Calculated properties

Crystal, Symmetry, System, Theory, Remark, Result
tetragonal Mg₂GeTe₄, I4̄2m, -, DFT-PBEsol, -, calculated smallest direct gap 1.289 eV
monoclinic Ga₄NP₂As, Pm, -, PET-MAD-S 1.6 (machine-learned potential), -, lowest zone-centre optic mode frequency (negative when imaginary) 75.74 cm⁻¹
CaRhSi, P4/nmm, -, DFT-r2SCAN, -, ΔHf -0.89 eV/atom
tetragonal EuIr₂Ge₂, I4/mmm, -, DFT-r2SCAN, without LO-TO splitting, highest Γ-point phonon frequency 261 cm⁻¹
cubic NaSrSb, F4̄3m, -, DFT-PBEsol, -, V/N 36.0 Å^3/atom
In2ZrF6, P-3m1, -3.6% biaxial strain in the (0001) plane, optB88-vdW, -, ΔE vs. the undeformed cell 7.484 meV per atom; mean in-plane stress (negative in compression) -1.985 GPa
hexagonal Mn3Ge, P63/mmc, -2.25% uniaxial strain along [0001], DFT-PBEsol, without LO-TO splitting, highest Γ-point phonon frequency 330 cm⁻¹
rhombohedral NaNbO₂, R3m, -, PET-OMat-S (machine-learned potential), -, "lowest zone-centre optic mode frequency (negative when imaginary) 158.5 cm⁻¹; lattice thermal conductivity at 300 K, averaged over x, y and z 20.88 W m-1 K-1; phonon thermal conductivity κph in the plane normal to c at 300 K 27.95 W m-1 K-1; κL along the c axis at 300 K 6.748 W m-1 K-1; κl,avg (300 K, no isotope scattering) 20.89 W m-1 K-1"
rhombohedral AcOH, R3̄m, -, MS0, -, ΔHf -2.33 eV/atom
monoclinic Mg₆NbV₂Pb₃, C2/m, -, r2SCAN+SOC, -, density of states within about 0.4 eV of the Fermi energy 0.400 states/eV per atom; largest atomic spin magnetic moment 2.534 μ_B; maximum on-site orbital magnetic moment (absolute value) 0.040 μ_B
tetragonal Ga₂AlBN₄, P4̄2m, -, DFT-r2SCAN, -, unit-cell edge length a 4.253 Å; unit-cell edge length c 4.253 Å; mass density 5.036 g/cm³; average distance from each atom to its closest neighbor 1.747 Å; d_min(B–first shell) 1.646 Å; longest B bond length in the first coordination shell 1.646 Å
CdTaN2, I41/amd, -, optB86b-vdW, -, density of states within about 0.2 eV of the Fermi energy 0.496 states/eV per atom
monoclinic MgPb₃Sn₂Te₆, C2/m, at 4 GPa, DFT-r2SCAN, -, calculated band gap 0.57 eV
trigonal AgZr, P3̄m1, -, DFT-r2SCAN, -, bulk resistivity at room temperature 57.4 micro-ohm cm
rhombohedral La₂YScO₆, R3, -, DFT-PBEsol, -, V/N 14.8 Å^3/atom
rhombohedral ZnAlAsSe, R3m, -, PET-OMat-S (machine-learned potential), without LO-TO splitting, highest Γ-point phonon frequency 353 cm⁻¹